Calculated properties

Ti2AlN in P63/mmc, Cl trapped at a vacancy of Al
functional: RPBE on rescaled r2SCAN geometries
remark: not checked against measurements
log10 of the vacancies per host atom needed to trap half of the Cl (100 °C): -49.3
log10 of the vacancies per host atom needed to trap half of the Cl (400 °C): -27.8
log10 of the vacancies per host atom needed to trap half of the Cl (800 °C): -17.9

tungsten carbide (W2C) in P-31m, trigonal, one Cl atom captured by the W monovacancy
functional: RPBE on rescaled r2SCAN geometries
remark: not checked against measurements
log10 of the vacancies per host atom needed to trap half of the Cl (100 °C): -51.6
log10 of the vacancies per host atom needed to trap half of the Cl (400 °C): -28.9
log10 of the vacancies per host atom needed to trap half of the Cl (800 °C): -18.4

nickel silicide (Ni2Si) in Pnma, orthorhombic, one Cl atom captured by the Si monovacancy
functional: r2SCAN+rVV10 on rescaled r2SCAN geometries
remark: not checked against measurements; the small cell strains the interstitial, raising its energy
log10 of the vacancies per host atom needed to trap half of the Cl (100 °C): -61.4
log10 of the vacancies per host atom needed to trap half of the Cl (400 °C): -34.4
log10 of the vacancies per host atom needed to trap half of the Cl (800 °C): -22.0

iridium oxide (IrO2) in P4_2/mnm, tetragonal, one Cl atom captured by the O monovacancy
functional: PBEsol on rescaled r2SCAN geometries
remark: not checked against measurements
log10 of the vacancies per host atom needed to trap half of the Cl (100 °C): -86.2
log10 of the vacancies per host atom needed to trap half of the Cl (400 °C): -47.5
log10 of the vacancies per host atom needed to trap half of the Cl (800 °C): -29.6